Computed values

r2SCAN+D4 predicts that Bi₂Te₃ (R3̄c) has a lowest zone-center optical phonon frequency (negative if imaginary) of 12.98 1/cm.
MACE-MPA-0 (machine-learned potential) gives BaHOI (P63mc) a lowest zone-center optical phonon frequency (negative if imaginary) of 13.93 1/cm.
PBEsol predicts that ordered Ga₀.₂₅In₀.₇₅P₀.₇₅Sb₀.₂₅ (Cm) has a lowest zone-center optical phonon frequency (negative if imaginary) of 28.16 1/cm.
PBEsol predicts that ZrAuGe2 (P4/mmm) has a lowest zone-center optical phonon frequency (negative if imaginary) of 78.67 1/cm.
PET-MAD-S 1.6 (machine-learned potential) predicts that ordered Cd₀.₂₅Zn₀.₇₅Se₀.₇₅Te₀.₂₅ (P3m1) has a lowest zone-center optical phonon frequency (negative if imaginary) of 33.93 1/cm, an isotropic average of the lattice thermal conductivity tensor at 300 K of 7.347 W/m·K, a κ_lat ⊥ c at 300 K of 8.057 W/m·K, a lattice thermal conductivity in the c direction at 300 K of 5.927 W/m·K and an isotopically pure lattice thermal conductivity κ_pure at 300 K, averaged over x, y and z of 7.606 W/m·K.
PBEsol gives Ge5SSe2Te2 (R3m) (+2% biaxial strain in the (0001) plane) a lowest zone-center optical phonon frequency (negative if imaginary) of -41.32 1/cm.
PET-OMAD-S (machine-learned potential) gives SiS₂ (Pna2₁) a lowest zone-center optical phonon frequency (negative if imaginary) of 83.02 1/cm.
PET-OMat-S (machine-learned potential) gives Ge₅Si₂C (Cmm2) (at 8 gigapascals) a lowest zone-center optical phonon frequency (negative if imaginary) of 76.72 1/cm.
r2SCAN gives ordered RuRh₂In₂.₅Ga₀.₅ (I4mm) (under uniaxial strain of +3% in the [110] direction, other dimensions fixed) a lowest zone-center optical phonon frequency (negative if imaginary) of 60.74 1/cm.
r2SCAN gives AgHg₂AlSe₄ (I4̄2m) a lowest zone-center optical phonon frequency (negative if imaginary) of 19.21 1/cm.
PBEsol gives BaMgAl (I4/mmm) a lowest zone-center optical phonon frequency (negative if imaginary) of 68.17 1/cm.
HSE06 gives VIr3 (Pm-3m) (at 9 GPa) a lowest zone-center optical phonon frequency (negative if imaginary) of 130.5 1/cm.